Computed values

Task: estimate the r2SCAN+rVV10 with HSE06 band edges result for a sulfur vacancy (V_{S}) in TlNdS2 in R-3m, #166.
Answer: unpaired-spin count for q = +2 0.00, unpaired-spin count for q = +1 1 and unpaired-spin count for q = 0 0.00

Q: What does r2SCAN with HSE06 band edges give for calcium substituting for tin (Ca_{Sn}) in rutile SnO2 in P4_2/mnm, #136?
A: The unpaired-spin count for q = -1 is 1 and the unpaired-spin count for q = -2 is 0.00.

Task: estimate the r2SCAN with HSE06 band edges result for manganese substituting for zinc (Mn_{Zn}) in Zn2GaPN4 in I-4, #82 (on the 2a site, fractional coordinates 0, 0, 0).
Answer: unpaired-spin count for q = +3 2, unpaired-spin count for q = +2 3, unpaired-spin count for q = +1 4 and unpaired-spin count for q = 0 5

Q: What does r2SCAN with HSE06 band edges give for an oxygen interstitial (O_{i}) in ZnO in P6_3mc, #186?
A: The unpaired-spin count for q = +1 is 1 and the unpaired-spin count for q = 0 is 0.00.

Task: estimate the r2SCAN+rVV10 with HSE06 band edges result for Mg on In's site in BiIn2GaS6 in P21/m (site 2e at 0.24 0.25 0.78) (remark: further charges may be stable).
Answer: unpaired-spin count for q = 0 1 and unpaired-spin count for q = -1 0.00

Task: estimate the r2SCAN with HSE06 band edges result for copper in an interstitial position (Cu_{i}) in PdF4 in Fdd2, #43 (remark: further charges may be stable).
Answer: unpaired-spin count for q = +1 0.00 and unpaired-spin count for q = 0 1

Task: estimate the r2SCAN+rVV10 with HSE06 band edges result for hydrogen in an interstitial position (H_{i}) in Ag3VSe3S in R3m, #160 (remark: further charges may be stable).
Answer: unpaired-spin count for q = 0 1

Task: estimate the r2SCAN with HSE06 band edges result for V on Cu's site in CuBeGaSe3 in Cm (remark: further charges may be stable).
Answer: unpaired-spin count for q = +2 2, unpaired-spin count for q = +1 3, unpaired-spin count for q = 0 4 and unpaired-spin count for q = -2 4

Q: What does r2SCAN with HSE06 band edges give for silicon substituting for aluminum (Si_{Al}) in Ca3Al2As4 in C2/c, #15?
A: The unpaired-spin count for q = +1 is 0.00, the unpaired-spin count for q = 0 is 1 and the unpaired-spin count for q = -1 is 0.00.

Q: What does r2SCAN with HSE06 band edges give for titanium in an interstitial position (Ti_{i}) in monoclinic HfO2 in P2_1/c, #14?
A: The unpaired-spin count for q = +4 is 0.00, the unpaired-spin count for q = +3 is 1, the unpaired-spin count for q = +1 is 1, the unpaired-spin count for q = -1 is 1 and the unpaired-spin count for q = -2 is 0.00.

Q: What does r2SCAN with HSE06 band edges give for a tin vacancy (V_{Sn}) in SrSnTeO6 in P312, #149?
A: The unpaired-spin count for q = +2 is 0.00, the unpaired-spin count for q = +1 is 1, the unpaired-spin count for q = 0 is 0.00, the unpaired-spin count for q = -1 is 1, the unpaired-spin count for q = -2 is 0.00 and the unpaired-spin count for q = -3 is 1.

Task: estimate the r2SCAN with HSE06 band edges result for rhodium substituting for silicon (Rh_{Si}) in sinoite (Si2ON2).
Answer: unpaired-spin count for q = +1 0.00, unpaired-spin count for q = 0 1, unpaired-spin count for q = -1 0.00, unpaired-spin count for q = -2 1 and unpaired-spin count for q = -3 2